Simulation summary

When Sc<sub>2</sub>HfIn<sub>3</sub> intermetallic [P4/mmm, no. 123] is calculated with r2SCAN, the room-temperature resistivity is 24.0 uOhm cm. When W<sub>3</sub>TaSe<sub>7</sub>Te [P3m1, no. 156] is calculated with HSE06+D3(BJ), the theoretical band-gap energy is 0.00 eV. When ordered Ca<sub>2</sub>SiSe<sub>3.5</sub>S<sub>0.5</sub> [Pm, no. 6] is calculated with PBEsol, the static k value is 13.3. We ran vdW-DF-C09 on NbCoPd intermetallic [Imm2, no. 44] and found that its DOS within ~0.4 eV of E<sub>F</sub> is 0.887 states/eV per atom. When Pd4Te [P-421c] is calculated with PET-MAD-S 1.6 (machine-learned potential), the G<sub>VRH</sub> is 28.74 GPa, the Hill-averaged Young's modulus is 80.58 GPa, the elastic stiffness constant C<sub>11</sub> is 172.9 GPa, the elastic stiffness constant C<sub>12</sub> is 121.1 GPa, the elastic stiffness constant C<sub>13</sub> is 124.2 GPa and the elastic stiffness constant C<sub>33</sub> is 150.6 GPa. When Ba<sub>3</sub>Hf<sub>2</sub>O<sub>7</sub> (barium hafnium oxide) [I4/mmm, no. 139] ((100) plane strained biaxially by -0.75%) is calculated with PET-OMat-S (machine-learned potential), the atomic volume is 16.0 Å3/atom. When Mg<sub>3</sub>SeO<sub>2</sub> [Cmc2<sub>1</sub>, no. 36] is calculated with r²SCAN-L (remark: doubtful: the cell and its end members may not have kept one structure), the E<sub>mix</sub> (ref. MgSe and MgO, both P63mc) is 45.93 meV per atom. When NaTlIn<sub>2</sub>Cl<sub>4</sub> (sodium thallium indium chloride) [P2/m, no. 10] is calculated with evGW0@r²SCAN, the theoretical minimum direct energy gap is 2.994 eV.